With DFT (PBEsol), we obtain for monoclinic In2Sn2O7 (C2/m, No. 12) an energy of formation of -1.57 eV per atom.
Calculations on tetragonal Cu2InAlTe4 (I-42m, No. 121) with r2SCAN meta-GGA yield an energy of formation of -0.39 eV per atom.
Calculations on MgGaAlSe2Te2 (C2) with HSE06 hybrid DFT yield an energy of formation of -0.84 eV per atom.
Calculations on MnGa12 (Im-3) with HSE06 hybrid DFT (remark: doubtful: it includes the strain energy of another functional's geometry) yield an energy of formation of 0.06 eV per atom.
Calculations on orthorhombic CdHg2SeTe2 (Imm2, No. 44) with MACE-MPA-0 (machine-learned potential) yield an energy of formation of -0.31 eV per atom.
With r2SCAN meta-GGA, we obtain for AuAgIn4 (P4/mmm) an energy of formation of -0.19 eV per atom.
With DFT-LDA, we obtain for tetragonal Ga2Sn2Bi (P4/mbm, No. 127) an energy of formation of 0.06 eV per atom.
With r²SCAN+D3(BJ), we obtain for ZrTi2Sn2S10 (C2/m) an energy of formation of -1.19 eV per atom.